Calculated properties

At the LDA level, Li2MgTiSe4 [I-4, No. 82] shows a formation energy of -1.12 eV/atom. At the DD-r2SCANH level, K3RbGe2As4 [Cm, No. 8] (+2% uniaxial strain along [100]) shows a calculated minimum direct band gap of 2.171 eV.